compound, symmetry, system, method, result
Li₂SiB₃, R-3m, -, r2SCAN meta-GGA, net magnetization 0.00 μB per atom
chi-phase W₅Re₂₄, -, -, r2SCAN meta-GGA, bulk modulus B 372 GPa
CaGd₃Tb₄N₈, R-3m, -, r2SCAN meta-GGA, volume 15.2 Å³/atom
RbLa3Hf4Sb2Te2O24, P1, -, r2SCAN meta-GGA, surface area fraction of the dominant form on the equilibrium crystal shape 21 %
KCu2PaSe4, C2/m, -, r2SCAN meta-GGA, volumetric mass density 5.73 g/cm³; energy above the lowest-energy combination of other phases -67 meV/atom; cohesive energy per atom 4.30 eV/atom
Ca₅V₂O₁₀, P2₁/c, (100) surface, r2SCAN+U, IP 5.31 eV
Rb5Sc4O8, Cmmm, -, r2SCAN+rVV10, elastic shear modulus 13 GPa; modulus of elasticity 32 GPa
CdP₂H, C2/c, -, r2SCAN meta-GGA, volumetric mass density 4.08 g/cm³; energy above the lowest-energy combination of other phases 51 meV/atom; cohesive energy per atom 2.65 eV/atom
Li₂BaSi, Pmmn, -, r2SCAN+rVV10, elastic shear modulus 17 GPa; modulus of elasticity 42 GPa
CsIn₉As₈Te₂, I-4m2, (001) surface, r2SCAN meta-GGA, specific surface energy 0.26 J m-2
PbCdAl2Hf9N6, P3m1, -, DFT (PBEsol), volumetric mass density 12.07 g/cm³; energy above the lowest-energy combination of other phases 25 meV/atom; density of states at the Fermi energy 0.33 per eV per atom
Cs₃BiO, Cm, (010) surface, r2SCAN+rVV10, specific surface energy 0.33 J m-2